Calculations on lanthanum interstitial in amorphous SiOCN with 11% hydrogen (charge 0, mean over cells' lowest sites) with DFT-r2SCAN (remark: this method missed its lab check; the glass is a bond-switching model; charge or spin leaves the guest in some cells) yield a distance from La to its nearest neighbor of 2.25 Å.
With DFT-r2SCAN, we obtain for an additional lanthanum atom in the amorphous ZrO<sub>2</sub> matrix (charge +3, mean over cells' lowest sites) (remark: this method missed its lab check; a learned potential made the glass) a distance from La to its nearest neighbor of 2.35 Å.